{"formula": "α-cristobalite SiO2(101) with 4.9 single silanols per nm²", "case": "band of the Si-O stretch of O bonded to Al and Si (mixed with the Al-O stretch of O bonded to Al and Si; one mode per cell) at the reacting site after the step Al-O-H* + HfCl4 → Al-O-HfCl3* + HCl (earlier: AlMe3 monomer binds at O-H and loses Me as CH4, then H2O replaces the grafted group's Me with OH, releasing CH4 (twice)), 1.6 nm² cell", "xc": "PBEsol", "remark": "the product may have lower forms", "average length of the stretching bonds [Å]": 1.595}
{"formula": "unsupported (101) thin film of I41/amd anatase TiO2 with a thickness of 6 metal-atom layers", "case": "(2×1) surface supercell, unpassivated, 1 La_Ti + 1 F_O per 39 Å², dopants in the central layers", "xc": "PBEsol on r2SCAN+rVV10 geometries", "remark": "not checked against measurements", "solution energy (taking up hexagonal La2O3 and HF and giving off rutile TiO2 and H2O) [eV per La]": 0.864, "unsigned change in vacuum-level step relative to the undoped film [eV]": 0.04}
{"formula": "vacuum-separated ZrO2 (100) slab containing 6 cation planes and constructed from the antipolar orthorhombic structure (space group Pbca)", "case": "indexed using lattice parameters 10.1, 5.3 and 5.1 Å, applied biaxial strain of -1.5%, nothing adsorbed", "xc": "one-shot HSE06 on r2SCAN+rVV10 orbitals and geometries", "remark": "not checked against measurements; it may have no barrier to the lower form; only metastable", "E_surf (mean of both faces, relative to the equally strained crystal) [J m-2]": 1.8, "energy above the unstrained bulk P21/c phase [meV per cation]": 566.3}
{"formula": "amorphous InZnO_x (In/Zn = 5/1)", "case": "In atom (bonded to 5 O; to 6 O without the defect; 2.29 Å from the defect) at an O vacancy (charge +2; the missing O was bonded to 1 In and 2 Zn; nearest metals Zn at 2.0 Å, Zn at 2.1 Å, In at 2.3 Å, Zn at 3.2 Å and In at 3.6 Å)", "xc": "r2SCAN", "remark": "not checked against measurements; a learned potential made the glass; without the cell's charged background, about 0.2 eV higher per unit of positive charge; with the core hole its sign may differ", "In 1s XPS binding energy shift (initial-state approximation) referenced to the mean of all In sites in the defect-free film [eV]": 0.12, "initial-state contribution to the In 1s binding energy shift, referenced to the same atom with no defect present [eV]": 0.21}
{"formula": "amorphous InGaO_x (In/Ga = 2/1)", "case": "In atom (neighbours O at 2.07, 2.07, 2.07, 2.11 and 2.34 Å; nearest metal Ga at 3.09 Å), pristine, quenched model 6", "xc": "LAK ΔSCF on r2SCAN geometries", "remark": "not checked against measurements; a learned potential made the glass", "core-electron binding energy shift ΔCEBE of In 3d from the In mean in the defect-free film [eV]": -0.03}
{"formula": "a parallel bilayer of GaS sliding from AbbA BccB to AbbA CaaC stacking", "case": "at +4% biaxial strain, sites lettered from the bottom, anions in capitals", "xc": "optB86b-vdW", "remark": "the same calculation in r2SCAN+rVV10 missed its lab check", "width of a shear domain wall in the Frenkel–Kontorova model [nm]": 3.71}
{"formula": "zircon (ZrSiO4)", "case": "point defect Pt_Si", "xc": "r2SCAN", "minimum Pt–O interatomic distance in charge state +1 [Å]": 1.85, "off-centre displacement of the Pt atom at charge +1 [Å]": 0.03, "minimum Pt–O interatomic distance in charge state 0 [Å]": 1.88, "off-centre displacement of the Pt atom at charge 0 [Å]": 0.06, "minimum Pt–O interatomic distance in charge state -1 [Å]": 1.93, "off-centre displacement of the Pt atom at charge -1 [Å]": 0.00}
{"formula": "reaction NiCl* + H* → Ni* + HCl* on Ni/Si-terminated NiSi(010) (axes b < a < c)", "xc": "r2SCAN+rVV10//rev-vdW-DF2", "remark": "the same calculation in rev-vdW-DF2 missed its lab check; the surface itself rearranges", "energy barrier measured from the isolated adsorbed reactants [eV]": 1.78}